DFT results

According to r2SCAN+rVV10, PtHfTeSe₆ (P3̄1c) has a total magnetic moment per atom of 0.00 μ_B/atom.

At the r2SCAN level, CsRbRuO₄ (Pnma) (remark: the magnetic order is undecided) shows a total magnetic moment per atom of 0.29 μ_B/atom.

According to r2SCAN+rVV10, Mo₂Se₅ (P3) has a total magnetic moment per atom of 0.00 μ_B/atom.

According to r2SCAN+D4, Sb₂As₂Se₃ (R3̄m) has a total magnetic moment per atom of 0.00 μ_B/atom.

According to r2SCAN, BiSbS (C2/m) has a total magnetic moment per atom of 0.00 μ_B/atom.

At the r2SCAN level, Cr15Ga (Pm-3m) shows a total magnetic moment per atom of 0.19 μ_B/atom.

At the r2SCAN level, LiBC (I4₁md) shows a total magnetic moment per atom of 0.00 μ_B/atom.

According to HSE06, Bi₄Tc₃O₁₂ (Aea2) has a total magnetic moment per atom of 0.00 μ_B/atom.

At the r2SCAN level, Tc4Os3Al (Pmma) shows a total magnetic moment per atom of 0.00 μ_B/atom.

At the r2SCAN level, RaBa₂HfO₅ (P4mm) shows a total magnetic moment per atom of 0.00 μ_B/atom.

At the r2SCAN+rVV10 level, KAuSe₂ (P4/mbm) shows a total magnetic moment per atom of 0.00 μ_B/atom.

According to r2SCAN+rVV10, Ag₂HfSiO₅ (P2₁/c) has a total magnetic moment per atom of 0.00 μ_B/atom.

At the r2SCAN+rVV10 level, FeSe (P2/c) shows a total magnetic moment per atom of 0.00 μ_B/atom.

At the HSE06+D3 level, PtSb₂S₄ (P2₁/m) shows a total magnetic moment per atom of 0.00 μ_B/atom.

At the r2SCAN level, NbCrCo2 (P4/mmm) shows a total magnetic moment per atom of 1.25 μ_B/atom.

At the r2SCAN+rVV10 level, Hf₂Si₃Bi₂ (P1) shows a total magnetic moment per atom of 0.00 μ_B/atom.